| Compound | Space group | Functional | Result |
|---|---|---|---|
| RhFeSr$_2$O$_6$ | R$\bar{3}$, No. 148 | r²SCAN+U | rms vibrational amplitude of strontium along a single axis at T = 298 K 0.085 Å; rms vibrational amplitude of iron along a single axis at T = 298 K 0.064 Å; rms vibrational amplitude of rhodium along a single axis at T = 298 K 0.053 Å; rms vibrational amplitude of oxygen along a single axis at T = 298 K 0.096 Å |
| VCa$_2$O$_4$ | I$\bar{4}$2d, No. 122 | r²SCAN+U | rms vibrational amplitude of calcium along a single axis at T = 298 K 0.090 Å; rms vibrational amplitude of vanadium along a single axis at T = 298 K 0.086 Å; rms vibrational amplitude of oxygen along a single axis at T = 298 K 0.098 Å |
| spiroffite-type Co$_2$Te$_3$O$_8$ | - | r²SCAN+U | rms vibrational amplitude of cobalt along a single axis at T = 298 K 0.088 Å; rms vibrational amplitude of tellurium along a single axis at T = 298 K 0.087 Å; rms vibrational amplitude of oxygen along a single axis at T = 298 K 0.104 Å |
| RuGa2 | Fddd | DFT (r2SCAN) | rms vibrational amplitude of ruthenium along a single axis at T = 298 K 0.057 Å; rms vibrational amplitude of gallium along a single axis at T = 298 K 0.072 Å |
| La$_6$Sb$_4$O$_{12}$Se$_3$ | Fd$\bar{3}$m, No. 227 | DFT (r2SCAN) | rms vibrational amplitude of lanthanum along a single axis at T = 298 K 0.079 Å; rms vibrational amplitude of antimony along a single axis at T = 298 K 0.082 Å; rms vibrational amplitude of oxygen along a single axis at T = 298 K 0.090 Å; rms vibrational amplitude of selenium along a single axis at T = 298 K 0.173 Å |
| Co(NO$_3$)$_2$·2H$_2$O | P2$_1$/c, No. 14 | r²SCAN+U+rVV10 | rms vibrational amplitude of cobalt along a single axis at T = 298 K 0.105 Å; rms vibrational amplitude of nitrogen along a single axis at T = 298 K 0.113 Å; rms vibrational amplitude of hydrogen along a single axis at T = 298 K 0.206 Å; rms vibrational amplitude of oxygen along a single axis at T = 298 K 0.133 Å |
| NiMg$_{14}$CaO$_{16}$ | Pmmm, No. 47 | r²SCAN+U | rms vibrational amplitude of calcium along a single axis at T = 298 K 0.056 Å; rms vibrational amplitude of magnesium along a single axis at T = 298 K 0.065 Å; rms vibrational amplitude of nickel along a single axis at T = 298 K 0.059 Å; rms vibrational amplitude of oxygen along a single axis at T = 298 K 0.065 Å |
| KSn2(PO4)3 | R-3 | DFT (r2SCAN) | rms vibrational amplitude of potassium along a single axis at T = 298 K 0.171 Å; rms vibrational amplitude of tin along a single axis at T = 298 K 0.064 Å; rms vibrational amplitude of phosphorus along a single axis at T = 298 K 0.067 Å; rms vibrational amplitude of oxygen along a single axis at T = 298 K 0.101 Å |
| In$_2$BiSe$_4$ | P4/nnc, No. 126 | r²SCAN+rVV10 | rms vibrational amplitude of bismuth along a single axis at T = 298 K 0.125 Å; rms vibrational amplitude of indium along a single axis at T = 298 K 0.132 Å; rms vibrational amplitude of selenium along a single axis at T = 298 K 0.126 Å |
| ScCoCa$_3$O$_6$ | R$\bar{3}$c, No. 167 | r²SCAN+U | rms vibrational amplitude of calcium along a single axis at T = 298 K 0.072 Å; rms vibrational amplitude of cobalt along a single axis at T = 298 K 0.053 Å; rms vibrational amplitude of scandium along a single axis at T = 298 K 0.060 Å; rms vibrational amplitude of oxygen along a single axis at T = 298 K 0.075 Å |
| Al$_8$Mn$_4$La | I4/mmm, No. 139 | DFT (r2SCAN) | rms vibrational amplitude of lanthanum along a single axis at T = 298 K 0.070 Å; rms vibrational amplitude of manganese along a single axis at T = 298 K 0.069 Å; rms vibrational amplitude of aluminum along a single axis at T = 298 K 0.081 Å |
| AlAgSeS | I2$_1$2$_1$2$_1$, No. 24 | DFT (r2SCAN) | rms vibrational amplitude of silver along a single axis at T = 298 K 0.178 Å; rms vibrational amplitude of aluminum along a single axis at T = 298 K 0.107 Å; rms vibrational amplitude of selenium along a single axis at T = 298 K 0.119 Å; rms vibrational amplitude of sulfur along a single axis at T = 298 K 0.115 Å |
| Mg$_{11}$Ba$_6$F$_{34}$ | P$\bar{1}$, No. 2 | DFT (r2SCAN) | rms vibrational amplitude of barium along a single axis at T = 298 K 0.094 Å; rms vibrational amplitude of magnesium along a single axis at T = 298 K 0.082 Å; rms vibrational amplitude of fluorine along a single axis at T = 298 K 0.108 Å |
| BaMg2V2O8 | R-3 | DFT (r2SCAN) | rms vibrational amplitude of barium along a single axis at T = 298 K 0.102 Å; rms vibrational amplitude of magnesium along a single axis at T = 298 K 0.080 Å; rms vibrational amplitude of vanadium along a single axis at T = 298 K 0.069 Å; rms vibrational amplitude of oxygen along a single axis at T = 298 K 0.091 Å |
| GaPd$_2$Y | Pnma, No. 62 | DFT (r2SCAN) | rms vibrational amplitude of yttrium along a single axis at T = 298 K 0.097 Å; rms vibrational amplitude of palladium along a single axis at T = 298 K 0.095 Å; rms vibrational amplitude of gallium along a single axis at T = 298 K 0.087 Å |
| Al$_3$NaRb$_2$F$_{12}$ | P2$_1$/m, No. 11 | DFT (r2SCAN) | rms vibrational amplitude of rubidium along a single axis at T = 298 K 0.149 Å; rms vibrational amplitude of sodium along a single axis at T = 298 K 0.112 Å; rms vibrational amplitude of aluminum along a single axis at T = 298 K 0.082 Å; rms vibrational amplitude of fluorine along a single axis at T = 298 K 0.119 Å |
| PtGeTe | P2$_1$3, No. 198 | DFT (r2SCAN) | rms vibrational amplitude of platinum along a single axis at T = 298 K 0.061 Å; rms vibrational amplitude of germanium along a single axis at T = 298 K 0.069 Å; rms vibrational amplitude of tellurium along a single axis at T = 298 K 0.065 Å |
| IrF$_3$ | R$\bar{3}$c, No. 167 | DFT (r2SCAN) | rms vibrational amplitude of iridium along a single axis at T = 298 K 0.073 Å; rms vibrational amplitude of fluorine along a single axis at T = 298 K 0.104 Å |
| ZrSc$_4$N$_4$ | I4/m, No. 87 | DFT (r2SCAN) | rms vibrational amplitude of scandium along a single axis at T = 298 K 0.057 Å; rms vibrational amplitude of zirconium along a single axis at T = 298 K 0.058 Å; rms vibrational amplitude of nitrogen along a single axis at T = 298 K 0.064 Å |
| rhombohedral AlLaO$_3$ | R$\bar{3}$c, No. 167 | DFT (r2SCAN) | rms vibrational amplitude of lanthanum along a single axis at T = 298 K 0.063 Å; rms vibrational amplitude of aluminum along a single axis at T = 298 K 0.055 Å; rms vibrational amplitude of oxygen along a single axis at T = 298 K 0.076 Å |
| Fe14O15 | P-1 | r²SCAN+U | rms vibrational amplitude of iron along a single axis at T = 298 K 0.073 Å; rms vibrational amplitude of oxygen along a single axis at T = 298 K 0.077 Å |
| Gd$_3$CCl$_3$ | I4$_1$32, No. 214 | DFT (r2SCAN) | rms vibrational amplitude of gadolinium along a single axis at T = 298 K 0.081 Å; rms vibrational amplitude of carbon along a single axis at T = 298 K 0.093 Å; rms vibrational amplitude of chlorine along a single axis at T = 298 K 0.102 Å |
| Na$_2$BSO$_4$F$_3$ | P$\bar{1}$, No. 2 | DFT (r2SCAN) | rms vibrational amplitude of sodium along a single axis at T = 298 K 0.142 Å; rms vibrational amplitude of boron along a single axis at T = 298 K 0.114 Å; rms vibrational amplitude of sulfur along a single axis at T = 298 K 0.102 Å; rms vibrational amplitude of oxygen along a single axis at T = 298 K 0.129 Å; rms vibrational amplitude of fluorine along a single axis at T = 298 K 0.142 Å |
| IrAuS$_2$ | P6$_3$/mmc, No. 194 | DFT (r2SCAN) | rms vibrational amplitude of gold along a single axis at T = 298 K 0.109 Å; rms vibrational amplitude of iridium along a single axis at T = 298 K 0.054 Å; rms vibrational amplitude of sulfur along a single axis at T = 298 K 0.063 Å |
| 6H-BaTcO3 | P63/mmc | DFT (r2SCAN) | rms vibrational amplitude of barium along a single axis at T = 298 K 0.079 Å; rms vibrational amplitude of technetium along a single axis at T = 298 K 0.055 Å; rms vibrational amplitude of oxygen along a single axis at T = 298 K 0.082 Å |
| Sn$_2$Ni$_2$BaO$_7$ | I4/mmm, No. 139 | r²SCAN+U | rms vibrational amplitude of barium along a single axis at T = 298 K 0.081 Å; rms vibrational amplitude of nickel along a single axis at T = 298 K 0.063 Å; rms vibrational amplitude of tin along a single axis at T = 298 K 0.052 Å; rms vibrational amplitude of oxygen along a single axis at T = 298 K 0.079 Å |
| Cu$_7$LaO$_{12}$ | Im$\bar{3}$, No. 204 | DFT (r2SCAN) | rms vibrational amplitude of lanthanum along a single axis at T = 298 K 0.059 Å; rms vibrational amplitude of copper along a single axis at T = 298 K 0.058 Å; rms vibrational amplitude of oxygen along a single axis at T = 298 K 0.071 Å |
| MgZrSe3 | P21/m | r²SCAN+rVV10 | rms vibrational amplitude of magnesium along a single axis at T = 298 K 0.119 Å; rms vibrational amplitude of zirconium along a single axis at T = 298 K 0.101 Å; rms vibrational amplitude of selenium along a single axis at T = 298 K 0.099 Å |
| V$_2$TiO$_4$ | Fd$\bar{3}$m, No. 227 | r²SCAN+U | rms vibrational amplitude of titanium along a single axis at T = 298 K 0.062 Å; rms vibrational amplitude of vanadium along a single axis at T = 298 K 0.065 Å; rms vibrational amplitude of oxygen along a single axis at T = 298 K 0.077 Å |
| UCr$_2$O$_6$ | P$\bar{3}$1m, No. 162 | r²SCAN+U | rms vibrational amplitude of chromium along a single axis at T = 298 K 0.056 Å; rms vibrational amplitude of uranium along a single axis at T = 298 K 0.049 Å; rms vibrational amplitude of oxygen along a single axis at T = 298 K 0.073 Å |
| Zr$_2$Te | Pnma, No. 62 | DFT (r2SCAN) | rms vibrational amplitude of zirconium along a single axis at T = 298 K 0.075 Å; rms vibrational amplitude of tellurium along a single axis at T = 298 K 0.071 Å |
| VCrMnSe$_4$ | Cm, No. 8 | DFT (r2SCAN) | rms vibrational amplitude of manganese along a single axis at T = 298 K 0.101 Å; rms vibrational amplitude of chromium along a single axis at T = 298 K 0.086 Å; rms vibrational amplitude of vanadium along a single axis at T = 298 K 0.092 Å; rms vibrational amplitude of selenium along a single axis at T = 298 K 0.089 Å |